Calculated properties

Co$_2$Ba$_2$OSe$_2$F$_2$ in I4/mmm, #139 was studied in DFT-r2SCAN, where its density equals 5.972 g/cm³, its mean distance to the nearest neighbour equals 2.449 Å, its lattice constant a equals 4.129 Å, its lattice constant c equals 19.72 Å and its mean distance from the Co site to its 2 nearest neighbours equals 2.064 Å.

Within DFT-HSE06, ordered CsPbBr$_{0.5}$Cl$_{2.5}$ in Cm, #8 is found to have a density of 4.331 g/cm³, a mean distance to the nearest neighbour of 3.027 Å, a lattice constant a of 14.93 Å, a lattice constant b of 4.407 Å, a lattice constant c of 10.93 Å and a β of the conventional cell of 90.39 °.